r²SCAN+rVV10 gives the 6-cation-layer rutile (P42/mnm) GeO2(110) slab in vacuum (2 × 1 lateral supercell, no passivation, Sc_Ge ×2 and V_O ×1 per 36 Å² cell, dopants in the mid-slab layers) (remark: not checked against measurements) a solution energy (taking up bixbyite Sc2O3 and giving off rutile GeO2) of 1.617 eV per Sc and a magnitude of the doping-induced change in the vacuum-level step of 0.71 eV. hybrid DFT (HSE06) predicts that the P_Si-Ge_Si associate in beta-Si3N4 (P6_3/m) (ground-state structure at each charge state q) (remark: not checked against measurements) has a change in defect formation energy at -1.5% volumetric strain under hydrostatic deformation, charge state +1, Fermi level at the VBM of 24 meV, a change in defect formation energy at +1.5% volumetric strain under hydrostatic deformation, charge state +1, Fermi level at the VBM of -23 meV, an E_form(ε_biax = -2%) − E_form(ε_biax = 0), (001) plane, q = +1, EF = EV of 86 meV, an E_form(ε_biax = +2%) − E_form(ε_biax = 0), (001) plane, q = +1, EF = EV of -82 meV, a change in defect formation energy at -1% strain under uniaxial stress along [100] for charge state +1, most favorable orientation, Fermi level at the VBM of 4 meV and a change in defect formation energy at +1% strain under uniaxial stress along [100] for charge state +1, most favorable orientation, Fermi level at the VBM of -21 meV.